First-principles data

surface reaction RuF5* + Zn* ⟶ RuF4* + ZnF* on the Ru(0001) slab
functional: rev-vdW-DF2
remark: this method missed its lab check; the saddle is only one stage's, and another may be higher; DFT didn't follow the whole path
ETS − EIS, with the reactants adsorbed separately as the initial state: 0.11 eV

cyclo[CH(O)CHCHCHCH](ads) + O(ads) → cyclo[CCHCH(O)CHCH](ads) + OH(ads) on Ir(211)
functional: optB88-vdW//rev-vdW-DF2
remark: the same calculation in rev-vdW-DF2 missed its lab check; a much lower path may exist
ETS − EIS, with the reactants adsorbed separately as the initial state: 2.17 eV

the reaction RhCl(CO)2* + O* → RhCl(CO)* + CO2* on Rh(211)
functional: r2SCAN+rVV10//rev-vdW-DF2
remark: the same calculation in rev-vdW-DF2 missed its lab check; the saddle is only one stage's, and another may be higher; DFT didn't follow the whole path; the slab's lower magnetic state isn't used
ETS − EIS, with the reactants adsorbed separately as the initial state: 1.24 eV

the reaction CCHCHCCCHO* + O* → CCHCHCCCO* + OH* on Mo(111)
functional: r2SCAN+rVV10//rev-vdW-DF2
remark: the same calculation in rev-vdW-DF2 missed its lab check
ETS − EIS, with the reactants adsorbed separately as the initial state: 1.39 eV

MoOCl4* + H* → MoOCl3* + HCl* on the Mo/N-terminated β-Mo2N(001) surface
functional: RPBE//rev-vdW-DF2
remark: probably too high; only an estimate, as no saddle converged
ETS − EIS, with the reactants adsorbed separately as the initial state: 1.18 eV

reaction MoF5* + SiCl3* → MoF4* + SiCl3F* on Si-terminated hexagonal MoSi2(10-11)
functional: optB88-vdW//rev-vdW-DF2
remark: the same calculation in rev-vdW-DF2 missed its lab check; the surface itself rearranges; further bonds break past the saddle
ETS − EIS, with the reactants adsorbed separately as the initial state: 1.46 eV

reaction Ti(CH3CH(CH2)CH3)Br3* + H* → TiBr3* + CH3CH(CH3)CH3* on Al-terminated γ-TiAl(110)
functional: r2SCAN+rVV10//rev-vdW-DF2
remark: the same calculation in rev-vdW-DF2 missed its lab check; a much lower path may exist; the slab's lower magnetic state isn't used
ETS − EIS, with the reactants adsorbed separately as the initial state: 1.34 eV

Langmuir–Hinshelwood step AlCl3* + Ti(N(CH3)2)2Cl2* → AlCl4* + Ti(N(CH3)2)2Cl* on the Al-terminated Al3Ti(110) facet
functional: rev-vdW-DF2
remark: this method missed its lab check; further bonds break past the saddle
ETS − EIS, with the reactants adsorbed separately as the initial state: 0.70 eV